Task: estimate the HSE06 hybrid DFT result for MnO₆WZn₂ (R3) (remark: not the ground state).
Answer: lattice constant a 5.241 Å and lattice constant c 14.04 Å